Simulation summary

Task: estimate the PBEsol result for CoAuInSb (space group No. 10).
Answer: energy of formation 0.0 eV per atom

Task: estimate the PET-OMat-S (machine-learned potential) result for ZnSb₂ (space group No. 164).
Answer: energy of formation 0.1 eV per atom

Task: estimate the rVV10 result for CH3Br (space group P21/c).
Answer: energy of formation -0.3 eV per atom

Q: What does SevenNet-0 (machine-learned potential) give for PtCo7 (space group P-6m2)?
A: The energy of formation is 0.0 eV per atom.

Task: estimate the PBEsol result for NaIrS2 (space group P-3m1).
Answer: energy of formation -0.7 eV per atom

Task: estimate the PBEsol result for LaInGa (space group P63/mmc).
Answer: energy of formation -0.6 eV per atom

Q: What does r²SCAN+rVV10 give for TiNi6Si (space group P4/mmm)?
A: The energy of formation is -0.5 eV per atom.

Q: What does r2SCAN give for LaZrNO₂ (space group No. 24)?
A: The energy of formation is -3.1 eV per atom.